Computed values

According to DFT-r2SCAN, ZrMo2C (I4/mmm) has a net magnetic moment μ of 0.00 μB/atom. According to DFT-r2SCAN, PbBeGeO4 (I-4) has a crystal density of 6.15 g cm⁻³ and an energy relative to the most stable decomposition products of 36 meV per atom. According to isotropic Eliashberg theory in PBEsol, KSrHg2 (P4/mmm) has a superconducting transition temperature from isotropic Eliashberg theory of 1.7 K. At the r²SCAN+rVV10 level, HgAs₂O₆ (P6₃/mcm, No. 193) shows a calculated Eg of 1.76 eV.